Computed values

Crystal & Symmetry & Functional & Result \\
\hline
As1 Ba2 Ca2 Tl1 & P4mm, no. 99 & r2SCAN meta-GGA & average volume per atom 36.2 Å3/atom \\
NiIrBe2 & Fm-3m & r2SCAN, from the Fermi surface & ⟨ωp⟩ 7.17 eV \\
Bi1 O4 Pt2 & I41/a, no. 88 & r2SCAN meta-GGA & RMS Fermi velocity vF,rms 3.21 10⁵ m/s \\
O4 Ti1 Zn2 & P4122, no. 91 & r2SCAN meta-GGA & r2SCAN high-frequency relative permittivity 4.86 \\
BaCu2Sn2 & C2/m & r2SCAN meta-GGA & heat of formation -0.38 eV per atom \\
Ge1 H1 Sc1 & Cmcm, no. 63 & anisotropic Eliashberg theory in r2SCAN & superconducting transition temperature from anisotropic Eliashberg theory with the r2SCAN functional 0.6 K \\
Pd1 Th4 Zn1 & I422, no. 97 & DFT (PBEsol) & intrinsic resistivity at 300 K 69.8 uOhm cm \\
Ag2 As1 Bi1 Ca2 & P21/m, no. 11 & r2SCAN meta-GGA & magnetic moment per atom 0.00 Bohr magnetons per atom \\